{"compound": "Nb3C2", "space_group": "C2/m", "method": "HSE03", "theoretical bandgap energy [eV]": 0.00}
{"compound": "rhombohedral Al3Pt4Sc(11-20) surface", "space_group": "R-3m", "system": "8.6 Å film", "method": "HSE12s", "theoretical bandgap energy [eV]": 0.00}
{"compound": "monoclinic GaFeKH6", "space_group": "C2", "method": "DD-RSH-CAM", "theoretical bandgap energy [eV]": 4.55}
{"compound": "tetragonal Ga2AuPt2(1 0 0) surface", "space_group": "P4/mbm", "system": "11.1 Å film", "method": "hybrid DFT (HSE06)", "theoretical bandgap energy [eV]": 0.00}
{"compound": "tetragonal PdPt3Hf2(1 1 0) surface", "space_group": "P4mm", "system": "9.7 Å film", "method": "hybrid DFT (HSE06)", "theoretical bandgap energy [eV]": 0.00}
{"compound": "orthorhombic HgSe", "space_group": "Pnma", "system": "atomically thin sheet, 1 layer", "method": "r2SCAN+rVV10", "theoretical bandgap energy [eV]": 1.28, "observed": "bulk HgSe (F-43m): band gap = 0.0 eV (zero-gap material)"}
{"compound": "Y2OS2", "space_group": "P21/c", "method": "hybrid DFT (HSE06)", "theoretical bandgap energy [eV]": 3.58}
{"compound": "tetragonal CaBa3(1 1 0) surface", "space_group": "P4/mmm", "system": "10.1 Å film", "method": "hybrid DFT (HSE06)", "theoretical bandgap energy [eV]": 0.00}
{"compound": "hexagonal Ni2BaGe(10-10) surface", "space_group": "P6_3/mmc", "system": "10.7 Å film", "method": "hybrid DFT (HSE06)", "theoretical bandgap energy [eV]": 0.00}
{"compound": "orthorhombic HgP2", "space_group": "Pna2_1", "method": "DFT (LDA)", "theoretical bandgap energy [eV]": 1.11}
{"compound": "orthorhombic CuCoCa2O4", "space_group": "Cmmm", "method": "WC", "theoretical bandgap energy [eV]": 0.00}
{"compound": "orthorhombic BiPdCa(1 0 0) surface", "space_group": "Pnma", "system": "3.7 Å film", "method": "DFT (PBEsol)", "theoretical bandgap energy [eV]": 0.00}
{"compound": "trigonal CoSnMgF6(11-20) surface", "space_group": "P312", "system": "5.3 Å film", "method": "hybrid DFT (HSE06)", "theoretical bandgap energy [eV]": 5.04}
{"compound": "IrAl3", "space_group": "P42/mnm", "system": "(100) surface, 6.5 Å film", "method": "hybrid DFT (HSE06)", "theoretical bandgap energy [eV]": 0.00}
{"compound": "orthorhombic Al5GaLa2", "space_group": "Amm2", "method": "rev-vdW-DF2", "theoretical bandgap energy [eV]": 0.00}
{"compound": "KNaLiAu3P2", "space_group": "R3m", "method": "hybrid DFT (HSE06)", "remark": "doubtful", "theoretical bandgap energy [eV]": 0.52}